Computed values

r2SCAN+rVV10 run on monoclinic AgNb2PS10 in #15 finished: nearest neighbours (P–S) = 2.02 Å, nearest neighbours (S–S) = 2.02 Å, nearest neighbours (Nb–S) = 2.47 Å, nearest neighbours (Ag–S) = 2.57 Å
r2SCAN run on tetragonal SrCo2As2 in #139 finished: nearest neighbours (Co–As) = 2.32 Å, nearest neighbours (Sr–As) = 3.27 Å
r2SCAN+rVV10 run on trigonal La2Rh in #164 finished: nearest neighbours (La–Rh) = 2.85 Å
r2SCAN+U run on orthorhombic vanadium dioxide in #51 finished: nearest neighbours (V–O) = 1.76 Å